film of hexagonal NbN(10-11) on Ba$_3$V$_2$O$_8$(01-12) / r2SCAN+rVV10 / minimum interfacial distance: 2.08 angstrom / interface dipole potential: 1.66 eV
film of Ag(100) on Mg$_2$NF(001) / r2SCAN+rVV10 / minimum interfacial distance: 2.43 angstrom / interface dipole potential: 1.29 eV
film of SrNb$_4$O$_6$(001) on Nd$_2$O$_2$S(0001) / r2SCAN+rVV10 / minimum interfacial distance: 2.21 angstrom / interface dipole potential: 0.220 eV
film of Ti$_3$O(0001) on CsBr(100) / r2SCAN+rVV10 / minimum interfacial distance: 2.56 angstrom / interface dipole potential: 1.18 eV
film of Ni(110) on cubic ZrO$_2$(110), lattice match 2 / r2SCAN+rVV10 / minimum interfacial distance: 1.92 angstrom / interface dipole potential: 1.11 eV
film of Ta(110) on CaF$_2$(111) / r2SCAN+rVV10 / minimum interfacial distance: 2.08 angstrom / interface dipole potential: 1.82 eV
film of Al(110) on cubic ZnS(110) / r2SCAN+rVV10 / minimum interfacial distance: 2.31 angstrom / interface dipole potential: -0.387 eV
film of Co$_2$MnGe(110) on AlP(110) / r2SCAN+rVV10 / minimum interfacial distance: 2.22 angstrom / interface dipole potential: 0.364 eV